Simulation summary

## Na2LiTaS4 (P-42m), +2% uniaxial strain along [100]
HSE06 hybrid DFT results
calculated energy gap: 4.2 eV

## Zr3Mo2 (R-3m, rhombohedral)
r2SCAN meta-GGA results
crystallographic density D_x: 7.852 g cm⁻³
⟨d_NN⟩: 2.757 Å
lattice parameter a: 4.806 Å
c-axis lattice parameter: 14.77 Å
average distance from the Zr site to its 14 nearest neighbors: 3.146 Å

## Mg3HgZn4Te8 (P3m1, trigonal)
PET-MAD-S 1.6 (machine-learned potential) results
shear modulus (VRH average): 15.23 GPa
Young's modulus (Voigt–Reuss–Hill average): 40.58 GPa
elastic modulus C11: 62.59 GPa
elastic modulus C12: 30.57 GPa
elastic modulus C13: 24.48 GPa
elastic modulus C33: 78.68 GPa

## zinc blende boron arsenide, at 6 GPa
r2SCAN+D4 results
⟨ε_∞⟩: 9.159
isotropically averaged refractive index n(λ → ∞): 3.026
birefringence n_∥ − n_⊥ relative to the optic axis: 0.000
measured: BAs (zincblende, F-43m) at ambient pressure: refractive index = 3.29 (298 K)

## TiMo2 (P4/nmm, tetragonal)
HISS results
density of states within about 0.2 eV of the Fermi energy: 0.704 states/eV per atom

## MnNi5P (P4/mmm, tetragonal)
PET-OMat-S (machine-learned potential) results
remark: without LO-TO splitting
highest Γ-point phonon frequency: 381 cm^-1

## Y2CuAl (P4/mmm, tetragonal)
HSE12s results
density of states within about 0.2 eV of the Fermi energy: 0.516 states/eV per atom
mean magnitude of the group velocity on the Fermi surface: 4.304 10⁵ m/s
shear modulus (VRH average): 41.25 GPa
Young's modulus (Voigt–Reuss–Hill average): 102.2 GPa
elastic modulus C11: 106.2 GPa
elastic modulus C12: 35.93 GPa

## Sc2PbGe (Pm, monoclinic)
GGA-PBEsol results
average volume per atom: 22 Å3/atom

## Ca2Rh3As (R-3m, rhombohedral), +1% biaxial strain in the (0001) plane, other dimensions held
GGA-PBEsol results
remark: without LO-TO splitting
highest Γ-point phonon frequency: 262 cm^-1

## TiSiC2 (R3m, rhombohedral)
r2SCAN meta-GGA results
electron effective mass m*: 0.79 m0

## Cs2PtP2 (Cmcm, orthorhombic)
HSE06 hybrid DFT results
calculated minimum direct energy gap: 1.908 eV

## AsSe2 (C2/m, monoclinic)
r2SCAN+D3(BJ) results
lattice parameter a: 14.98 Å
length of lattice vector b: 3.847 Å
c-axis lattice parameter: 5.705 Å
crystallographic density D_x: 5.055 g cm⁻³
⟨d_NN⟩: 2.373 Å
interaxial angle β in the conventional cell: 111.4 deg

## In4Al3NP6 (R3m), on the lattice of Ga4Al3NP6
r2SCAN meta-GGA results
calculated minimum direct energy gap: 0.278 eV

## InVO4 (Cmcm), -0.8% uniaxial strain along [100]
DD-r2SCANH results
calculated minimum direct energy gap: 5.904 eV

## VRuRhZn (F-43m, cubic)
PBEsol+DMFT results
maximum PM-phase persistent d-shell moment: 0.073 μ_B
maximum short-time (τ = 0) d-shell moment: 1.769 μ_B
quasiparticle mass enhancement factor m*/m_b: 1.208

## Ti4Cr (I4/m, tetragonal), on the lattice of V4Cr
r2SCAN meta-GGA results
⟨d_NN⟩: 2.435 Å
average distance from the Ti site to its 14 nearest neighbors: 2.738 Å

## In2GaF5 (I4mm, tetragonal), +2% uniaxial strain along [110]
r2SCAN+rVV10 results
calculated energy gap: 2.8 eV

## Y6O (P-31m, trigonal)
r2SCAN meta-GGA results
basal-plane ρ_e-ph at 300 K: 145.0 micro-ohm cm
phonon-limited resistivity along the c axis at 300 K: 46.69 micro-ohm cm
electron-phonon interaction constant lambda: 0.646
electronic mean free path ℓ at 300 K: 1.885 nm

## Rb2PdS2 (Immm)
r2SCAN+D3(BJ) results
⟨ε_∞⟩: 5.097
isotropically averaged refractive index n(λ → ∞): 2.258

## Cd4SSe3 (R3m, rhombohedral), +1% biaxial strain in the (0001) plane
r2SCAN meta-GGA results
average volume per atom: 28 Å3/atom

## LaPd2Ga (R-3m, rhombohedral)
HSE06 hybrid DFT results
density of states within about 0.2 eV of the Fermi energy: 0.436 states/eV per atom
mean magnitude of the group velocity on the Fermi surface: 6.614 10⁵ m/s
shear modulus (VRH average): 30.37 GPa
Young's modulus (Voigt–Reuss–Hill average): 81.76 GPa
elastic modulus C11: 149.0 GPa
elastic modulus C12: 75.29 GPa

## Ga4Te3Se (P3m1, trigonal), at 3 GPa
r2SCAN+D3(BJ) results
volume change: -8.244 %

## TiPd7 (Fm-3m, cubic)
WC results
density of states within about 0.2 eV of the Fermi energy: 1.122 states/eV per atom

## Cd2Fe3Si (R-3m, rhombohedral)
r2SCAN meta-GGA results
remark: without LO-TO splitting
highest Γ-point phonon frequency: 414 cm^-1

## Rh2AgIn (P4/mmm)
GGA-PBEsol results
bulk modulus: 176 GPa

## Rb2CaThS4 (P2/m, monoclinic)
r2SCAN meta-GGA results
low-frequency dielectric constant: 10

## K2NiF4-type Sr2VO4, +1.6% biaxial strain in the (100) plane
AM05 results
density of states within about 0.2 eV of the Fermi energy: 0.322 states/eV per atom
spin polarization near the Fermi level: 82.53 %
max. atomic spin moment m_s: 0.756 μ_B

## Ti2AlC (R-3m, rhombohedral), -1.5% biaxial strain in the (11-20) plane
AM05 results
density of states within about 0.2 eV of the Fermi energy: 0.366 states/eV per atom
mean magnitude of the group velocity on the Fermi surface: 3.921 10⁵ m/s
strain-induced change in total energy: 6.706 meV atom⁻¹
average in-plane normal stress (+ tensile, − compressive): -5.257 GPa

## CaMgZn2Al (I-4m2), -1.5% biaxial strain in the (001) plane
HSE06 hybrid DFT results
remark: doubtful
strain-induced change in total energy: 1.972 meV atom⁻¹

## MgSc2O (R-3m, rhombohedral)
MACE-MPA-0 (machine-learned potential) results
remark: without LO-TO splitting
highest Γ-point phonon frequency: 355 cm^-1

## Ti5Si (Cmmm, orthorhombic)
r2SCAN meta-GGA results
E_form: -0.3 eV per atom

## In5Sn (C2/m, monoclinic)
HSE06 hybrid DFT results
calculated energy gap: 0.0 eV